Computed values

formula; symmetry; case; functional; remark; total DOS at the Fermi energy [states/eV per atom]; average v_F [10⁵ m/s]; spin polarization ratio near the Fermi energy [%]
MnWSb2; P-3m1; at 6 GPa; PBEsol; doubtful: the k-mesh, or the interpolation on it, may be too coarse; 0.553; 3.544; -16.82